Computed values

LDA gives Pt5PdGe2Si [Amm2] (at 3 GPa) a density of states within about 0.2 eV of the Fermi level of 0.218 states/eV per atom. Experimentally, ZrO2 (P42/nmc) has a band gap of 5.8 eV (tetragonal). GW (G0W0@LDA) predicts that ZrO2 [P4_2/nmc] has a theoretical band gap of 5.77 eV. PET-OMAD-S (machine-learned potential) predicts that ordered Rb0.5K0.5H [P4/mmm] has a formation energy of -0.19 eV per atom. r²SCAN gives PbSc2SnO6 [P4/mmm] a theoretical band gap of 0.00 eV. rev-vdW-DF2 gives Ge2As2Te5 [P-3m1] (remark: doubtful: the gap is so narrow that the bands may be crossed or inverted) a theoretical smallest direct gap of 0.216 eV. r²SCAN+D3(BJ) predicts that GeBr4 [P-43m] (biaxial ε∥ = +1.5%, (001) plane) has an energy relative to the unstrained cell of 0.358 meV/atom and a mean in-plane stress, positive in tension of 0.149 GPa. rev-vdW-DF2 gives a sheet of WS2 (lattice fixed to that of WSe2) (remark: without LO-TO splitting) a highest zone-center phonon of 409 cm⁻¹. SevenNet-0 (machine-learned potential) gives Ge5Si [Imm2] (biaxial ε∥ = +0.5%, (001) plane) a volume of 23.1 Å³ per atom. LDA gives B27 TiSi a volume of 14.1 Å³ per atom. r²SCAN gives SnGeSi6 [P-42m] a theoretical band gap of 0.31 eV. r²SCAN predicts that SmTe [P6_3/mmc] (initialized in the NiAs-type phase) has a density of states within about 0.2 eV of the Fermi level of 2.348 states/eV per atom, a mean Fermi velocity of 0.507 10⁵ m/s, a spin polarisation near the Fermi level of 98.46 % and a largest spin moment on one atom of 5.476 μB. GGA-PBE gives SrPbTi2O6 [I-42m] a density of 6.550 g/cm³, a mean distance to the nearest neighbour of 2.122 Å, a lattice constant a of 5.581 Å, a lattice constant c of 7.920 Å and a mean distance from the Pb site to its 8 nearest neighbours of 2.745 Å. rSCAN predicts that MgSnO2 [P4mm] has a theoretical band gap of 1.74 eV. GGA-PBEsol predicts that PtNi3Si4 [Pm] (lattice fixed to that of PtNi3Ge4) has a density of states within about 0.2 eV of the Fermi level of 0.315 states/eV per atom. B3LYP gives ordered Sn0.2Si0.3Ge0.5 [I-4m2] a theoretical smallest direct gap of 1.130 eV. HSE06@PBE gives a sheet of Bi3SbS3Te3 (biaxial in-plane strain ε = +1%) (remark: doubtful) an electron affinity of 4.86 eV.